When ZrPI [R-3m] is calculated with r2SCAN meta-GGA (remark: or more), the electron mass in the heaviest direction is 50 mₑ.
When rhombohedral ZnCaNF [R3̄m] is calculated with r²SCAN, from the elastic constants, the longitudinal sound speed of a polycrystal is 6.39 km/s, the shear sound speed of a polycrystal is 3.63 km/s and the Debye temperature from the elastic constants is 510 K.
We ran r²SCAN+rVV10 on LiBeBr3 [C2/m] and found that its volume is 23 Å³/atom.
We ran r2SCAN meta-GGA on TlTcO4 [I41/a] and found that its net moment is 0.0 μB/atom.